Simulation summary

formula	symmetry	system	functional	calculated band-gap energy [eV]
cubic AgSn2	Fm-3m, no. 225	under biaxial strain of -1.6% in the (111) plane	HSE06	0.0
Y2ZnNi3	R-3m	-	r2SCAN	0.0
trigonal SrCu2Te2	P-3m1, no. 164	-	HSE06	1.8
orthorhombic Cs2GeP2	Ibam, no. 72	under biaxial strain of -1.2% in the (100) plane	PBEsol	1.1